Ti4CoCu3 (space group I4mm), +1.6% biaxial strain in the (001) plane by SevenNet-l3i5 (machine-learned potential) -> energy difference ΔE with respect to the unstrained lattice 3.579 meV/atom, average in-plane stress (tensile positive) 2.581 GPa
MnFe3Pd3Ni (space group Pmm2), +1.6% biaxial strain in the (001) plane by SevenNet-l3i5 (machine-learned potential) -> energy difference ΔE with respect to the unstrained lattice 5.950 meV/atom, average in-plane stress (tensile positive) 4.561 GPa
Sc2In3AlN6 (space group P3m1), +3.6% biaxial strain in the (0001) plane by GGA-PBEsol -> energy difference ΔE with respect to the unstrained lattice 37.96 meV/atom, average in-plane stress (tensile positive) 14.26 GPa
BiAs3Se6 (space group P21/m), +1.5% biaxial strain in the (001) plane, other dimensions held by PET-MAD-S 1.6 (machine-learned potential) -> energy difference ΔE with respect to the unstrained lattice 2.440 meV/atom, average in-plane stress (tensile positive) 0.919 GPa
W2Mo2Ni (space group P1), -0.75% biaxial strain in the (001) plane by PET-OMat-S (machine-learned potential) -> energy difference ΔE with respect to the unstrained lattice 1.122 meV/atom, average in-plane stress (tensile positive) -1.624 GPa
CaSnO3 (space group R-3), -4.5% biaxial strain in the (0001) plane by r²SCAN (remark: doubtful: two programs disagree under PBEsol) -> energy difference ΔE with respect to the unstrained lattice 55.85 meV/atom
Cu3Au-type PtNi3, +1% biaxial strain in the (111) plane by MACE-MPA-0 (machine-learned potential) -> energy difference ΔE with respect to the unstrained lattice 3.020 meV/atom, average in-plane stress (tensile positive) 3.873 GPa
FeNi2Au (space group R-3m), +0.75% biaxial strain in the (0001) plane by CHGNet 0.3.0 (machine-learned potential) -> energy difference ΔE with respect to the unstrained lattice 1.102 meV/atom, average in-plane stress (tensile positive) 1.770 GPa
silicon dioxide (SiO2) (space group P21/c), -3% biaxial strain in the (001) plane by SevenNet-0+D3(BJ) (machine-learned potential) (remark: doubtful) -> energy difference ΔE with respect to the unstrained lattice 4.492 meV/atom, average in-plane stress (tensile positive) -1.665 GPa
Sc2Cu6Ge (space group C2/m), +1.5% uniaxial strain along [100] by MACE-MPA-0 (machine-learned potential) -> energy difference ΔE with respect to the unstrained lattice 1.116 meV/atom, uniaxial stress σ (positive in tension) 1.509 GPa
tantalum phosphide (TaP) (space group I41md), +0.8% uniaxial strain along [110] by OFR2 -> energy difference ΔE with respect to the unstrained lattice 1.112 meV/atom, uniaxial stress σ (positive in tension) 3.095 GPa
SnGe11 (space group C222), -1.5% biaxial strain in the (010) plane, other dimensions held by PET-OMat-S (machine-learned potential) -> energy difference ΔE with respect to the unstrained lattice 4.504 meV/atom, average in-plane stress (tensile positive) -1.988 GPa
hexagonal-diamond germanium, +3% biaxial strain in the (11-20) plane by DFT-LDA -> energy difference ΔE with respect to the unstrained lattice 19.44 meV/atom, average in-plane stress (tensile positive) 4.519 GPa
Sc5AgS8 (space group F-43m), +1% biaxial strain in the (111) plane, other dimensions held by GGA-PBEsol -> energy difference ΔE with respect to the unstrained lattice 2.084 meV/atom, average in-plane stress (tensile positive) 1.675 GPa
Ta7Mo (space group P4/mmm), +2% biaxial strain in the (001) plane, other dimensions held by EAM (force field) -> energy difference ΔE with respect to the unstrained lattice 18.30 meV/atom, average in-plane stress (tensile positive) 8.004 GPa
In3Ga2BSb6 (space group P3m1), +2% biaxial strain in the (11-20) plane by PET-OMat-S (machine-learned potential) -> energy difference ΔE with respect to the unstrained lattice 6.053 meV/atom, average in-plane stress (tensile positive) 1.523 GPa
Sr2Ga2Bi (space group Cmmm), +3% biaxial strain in the (001) plane by MACE-MPA-0 (machine-learned potential) -> energy difference ΔE with respect to the unstrained lattice 8.858 meV/atom, average in-plane stress (tensile positive) 1.383 GPa
Ga4Al3N3As4 (space group Imm2), +2% biaxial strain in the (010) plane by GGA-PBEsol -> energy difference ΔE with respect to the unstrained lattice 7.475 meV/atom, average in-plane stress (tensile positive) 3.592 GPa
α-germanium monoselenide, +1.5% uniaxial strain along [010], other dimensions held by r²SCAN+rVV10 -> energy difference ΔE with respect to the unstrained lattice 1.411 meV/atom, uniaxial stress σ (positive in tension) 1.374 GPa
Sr3Ga2Cu2O5Se2 (space group I4/mmm), +1% uniaxial strain along [100], other dimensions held by r²SCAN -> energy difference ΔE with respect to the unstrained lattice 0.710 meV/atom, uniaxial stress σ (positive in tension) 1.728 GPa
CaTi2O4 (space group Cmcm), +0.5% biaxial strain in the (001) plane by PET-MAD-S 1.6 (machine-learned potential) -> energy difference ΔE with respect to the unstrained lattice 0.518 meV/atom, average in-plane stress (tensile positive) 1.569 GPa
cinnabar (mercuric sulfide) (space group P3221), +1.5% biaxial strain in the (11-20) plane by HSE06+D3 -> energy difference ΔE with respect to the unstrained lattice 1.008 meV/atom, average in-plane stress (tensile positive) 0.484 GPa
BaSrIrMg (space group R3m), -1.2% biaxial strain in the (0001) plane by MACE-MPA-0 (machine-learned potential) -> energy difference ΔE with respect to the unstrained lattice 2.660 meV/atom, average in-plane stress (tensile positive) -0.985 GPa
BaAl2ZrO6 (space group P21/c), +2.4% biaxial strain in the (001) plane, other dimensions held by rigid-ion Morse (force field) -> energy difference ΔE with respect to the unstrained lattice 13.79 meV/atom, average in-plane stress (tensile positive) 6.640 GPa
TiPdAu6 (space group C2/m), -1% uniaxial strain along [100] by EAM (force field) -> energy difference ΔE with respect to the unstrained lattice 0.371 meV/atom, uniaxial stress σ (positive in tension) -0.671 GPa
B2 TiRu (space group Pm-3m), -0.75% uniaxial strain along [111] by MACE-MPA-0 (machine-learned potential) -> energy difference ΔE with respect to the unstrained lattice 0.577 meV/atom, uniaxial stress σ (positive in tension) -1.709 GPa
alpha-cristobalite germania, +1.6% biaxial strain in the (100) plane by MACE-MPA-0+D3(BJ) (machine-learned potential) -> energy difference ΔE with respect to the unstrained lattice 1.277 meV/atom, average in-plane stress (tensile positive) 0.826 GPa
alpha-niobium dioxide, -1% biaxial strain in the (001) plane by MACE-MPA-0 (machine-learned potential) -> energy difference ΔE with respect to the unstrained lattice 2.207 meV/atom, average in-plane stress (tensile positive) -2.886 GPa
Fe5Al3 (space group Im-3m), +2% biaxial strain in the (001) plane by MEAM (force field) -> energy difference ΔE with respect to the unstrained lattice 4.998 meV/atom, average in-plane stress (tensile positive) 3.269 GPa
LaY2O4 (space group Cmcm), +0.75% biaxial strain in the (001) plane by HSE -> energy difference ΔE with respect to the unstrained lattice 1.383 meV/atom, average in-plane stress (tensile positive) 2.073 GPa
SiSSe (space group P21/c), +2% uniaxial strain along [001], other dimensions held by PET-OMAD-S+D3(BJ) (machine-learned potential) -> energy difference ΔE with respect to the unstrained lattice 2.030 meV/atom, uniaxial stress σ (positive in tension) 1.403 GPa
actinium(III) oxide (Ac2O3) (space group P-3m1), -3% biaxial strain in the (0001) plane, other dimensions held by PET-OMat-S (machine-learned potential) -> energy difference ΔE with respect to the unstrained lattice 32.01 meV/atom, average in-plane stress (tensile positive) -9.816 GPa